Simulation summary

cubic boron nitride, boron-on-nitrogen antisite (B$_\text{N}$), charge +3, spin 1/2, about C1 symmetry, nucleus: B with 4 N at 1.53 to 1.61 Å, 2.32 Å from the atom with the most spin / r2SCAN on HSE06 geometries (remark: this charge is never the stable one; in a test radical the isotropic part was over 25% off the all-electron value) / isotropic ¹¹B hyperfine coupling a: 15.0 MHz / axial ¹¹B hyperfine coupling b (A∥ = a + 2b): 1.45 MHz